Computed values

## GeAs2S2Te2 [R3m]
rVV10 results
hole mass (harmonic mean over directions): 0.499 m_e

## Co [Fm-3m]
PBEsol results
remark: doubtful
density: 9.400 g/cm³
lab value: density 8.8 g/cm³ (fcc, 298 K)

## FeZnAsCl [Cm], (001) in-plane biaxial strain of +2.4%, no out-of-plane cell relaxation
LDA results
remark: doubtful
density of states within about 0.4 eV of the Fermi level: 0.933 states/eV per atom

## beryllium cadmium oxide BeCd3O4 [P3m1]
HSE06@PBE results
theoretical band gap: 1.46 eV

## collinsite (Ca2MgH4P2O10), under biaxial strain of +2% in the (001) plane
PBEsol results
longest distance from Ca to its first shell of neighbours: 2.759 Å
strain normal to the (001) plane: -1.222 %

## delta-AuSn [P63/mmc]
LDA (VWN)+SOC results
density of states within about 0.2 eV of the Fermi level: 0.318 states/eV per atom
mean Fermi velocity: 10.98 10⁵ m/s

## GePbCSn [R3m]
PET-OMAD-S (machine-learned potential) results
elastic constant C11: 111.2 GPa
elastic constant C12: 43.84 GPa
elastic constant C13: 46.07 GPa
elastic constant C33: 75.07 GPa
elastic constant C44: -2.21 GPa

## Sn2Ge3C3 [P3m1]
rVV10 results
density of states within about 0.2 eV of the Fermi level: 0.135 states/eV per atom